Simulation summary

Formula & Symmetry & System & Functional & Remark & Result \\
\hline
VSe2 & P-3m1 & As_Se center, substituted fraction x = 1/18 & LDA & doubtful & cell spin magnetic moment 0.337 μ_B \\
ordered PbZr0.5Ti0.5O3 & P4mm & - & PBE & - & theoretical band gap 1.76 eV \\
Ge3N4 & P31c & neutral N vacancy (site 4 of 4), 28-atom cell, N-rich & PBE+D3(BJ) & doubtful: it includes the strain energy of another functional's geometry & defect formation enthalpy ΔH_f 2.65 eV \\
BaTeS2 & P-42_1m & - & r²SCAN & - & theoretical band gap 1.50 eV \\
ordered Si0.5Ge0.5 & P6_3mc & Li_i⁰ center, 32-atom cell, Si-rich growth conditions & RPBE & doubtful: it includes the strain energy of another functional's geometry & defect formation enthalpy ΔH_f 0.55 eV \\
BaMn2Sb2 & I4/mmm & La_Ba center, substituted fraction x = 1/5 & PET-OMat-S (machine-learned potential) & doubtful: it relaxed to a cell whose proportions differ from the given one's by over 8% & substitutional energy 0.19 eV \\
ordered Cd0.5Zn0.5Se (010) & Pmc2_1 & thickness t = 7.2 Å & r²SCAN & - & surface formation energy 0.35 J/m^2 \\
Na3Ag2Cl5 & R-3m & - & PBE & - & lowest q = 0 optical phonon frequency ν_opt (minus sign if imaginary) 24.78 cm⁻¹ \\